DFT results

r2SCAN+rVV10 run on K2PbCdCl6 (P4mm) finished: me* = 0.43 m0
DFT (r2SCAN) run on N7Si4SrTm (P63mc) finished: me* = 0.50 m0